Calculated properties

Formula	Case	Theory	Remark	Nearest-neighbour Al_ads–Co_surf distance [angstrom]	Shortest bond between an Al atom of the adsorbate and an Al atom of the surface [angstrom]	Nearest-neighbour Al_ads–P_surf distance [angstrom]	Largest Al-Cl bond length inside the adsorbate [angstrom]
AlCl₂* on Al/Co-terminated CoAl(110) precovered with 5.5 P*/nm²	0.91 nm² cell	rev-vdW-DF2	the program warned about an electronic state	2.47	2.83	2.89	2.17